DFT results

rhombohedral Cd1 Pb3 Se4 (R-3m, No. 166) by HSE06 => calculated smallest direct gap 0.91 eV
rhombohedral Fe3 Ge1 Ta2 (R-3m, No. 166), (0001) slab by r2SCAN => E_surf 2.6 J m⁻²
tetragonal Ga2 O4 V1 (P4122, No. 91), temperature: 300 by Boltzmann equation in r²SCAN+U => average phonon linewidth-to-frequency ratio at 300 K from the Boltzmann transport equation with r2SCAN+U 0.87 %, relative contribution of phonon coherences to the lattice thermal conductivity at 300 K (BTE, r2SCAN+U) 1.84 %
YPtGa (Pnma) by r2SCAN => average volume per atom 19 Å³ per atom
tetragonal Ge1 O5 Sr3 (I4cm, No. 108) by r2SCAN => average volume per atom 15 Å³ per atom
tetragonal Pd8 Te1 (I4/mmm, No. 139) by r²SCAN, harmonic => max. phonon freq. (r2SCAN) 209 cm-1, lowest phonon frequency at cell-doubling wave vectors from r2SCAN (negative values denote imaginary modes) 28 cm-1, ratio of the frequencies just above and just below the lowest phonon gap in r2SCAN (1 for a gapless spectrum) 1, RMS displacement of Te along one axis at 0 K (r2SCAN) 0.0412 Å, mean vibration frequency of tellurium atoms with the r²SCAN meta-GGA 87 cm-1, Te-sublattice mean force constant at the r2SCAN level 63 N/m
Fe3Pd5 (Cmmm) by r2SCAN => magnetic moment per atom 1.4 μ_B/atom
monoclinic Ba2 Hg3 Sn1 (Cm, No. 8) by r²SCAN+rVV10 => crystal density 8.90 g/cm^3, ΔE vs. competing phases -10 meV/atom, cohesive energy 2.36 eV per atom, DOS(EF) 0.44 per eV per atom
orthorhombic lithium thiogallate (LiGaS2) (Pna21, No. 33) by r2SCAN => calculated Kane energy parameter of the lowest vertical band-to-band transition 3.13 eV
orthorhombic Ga1 Ge3 Ti2 (Amm2, No. 38), (113) slab by r2SCAN => E_surf 1.3 J m⁻²
orthorhombic Cl1 H2 O2 Sm1 (Pnma, No. 62) by HSE06+D3 => formation enthalpy -2.3 eV per atom
CaFe2O4-type calcium gallate by HSE06 => calculated smallest direct gap 5.22 eV